Cr2W5 (C2/m, No. 12) by PBEsol+DMFT → largest paramagnetic-state d-shell local moment at long times 0.122 Bohr magnetons, largest instantaneous d-shell magnetic moment 1.853 Bohr magnetons, mass enhancement factor 1.096
V5C4N (R-3m, No. 166) by PBEsol+DMFT → largest paramagnetic-state d-shell local moment at long times 0.243 Bohr magnetons, largest instantaneous d-shell magnetic moment 1.760 Bohr magnetons, mass enhancement factor 1.268